Simulation summary

r2SCAN run on Y2(SO4)3 (C2/c) finished: splitting of the top two valence bands = 0.00 eV
r2SCAN run on As2 Ir1 La1 Pd1 (P4/nmm) finished: average QTAIM charge of La = 1.64 e, average QTAIM charge of Ir = -0.78 e, average QTAIM charge of Pd = -0.37 e, average QTAIM charge of As = -0.25 e
r2SCAN+U run on Fe1 Hf1 O6 Sr2 (P4/mmm) finished: ε_2 at 0.5 eV excluding the intraband (Drude) term = 2.8, ε_2 at 0.75 eV excluding the intraband (Drude) term = 3.3, ε_2 at 1 eV excluding the intraband (Drude) term = 2.2, ε_2 at 1.25 eV excluding the intraband (Drude) term = 0.97, ε_2 at 1.5 eV excluding the intraband (Drude) term = 1.2, ε_2 at 2 eV excluding the intraband (Drude) term = 1.7
HSE06 run on barium hexafluororhodate(IV) (BaRhF6) (R-3) finished: calculated smallest direct gap = 2.32 eV
r2SCAN run on Br5 I1 Rb2 Sn1 (I4mm) finished: r2SCAN E_g w/o SOC = 1.14 eV
r2SCAN+rVV10 run on La3 Rb4 S8 Tl1 (R-3m) finished: ΔH_f = -1.79 eV/atom
r2SCAN+rVV10 run on SrCaNi3 (P3m1) finished: absorption cross section per unit volume of a small sphere in water from 400 to 700 nm = 29 μm²/μm³, absorption cross section per unit volume of a small sphere in water from 700 to 1350 nm = 7.6 μm²/μm³
r2SCAN run on Ca2 H6 Os1 (Fm-3m) finished: E_coh (SOC) = 3.59 eV/atom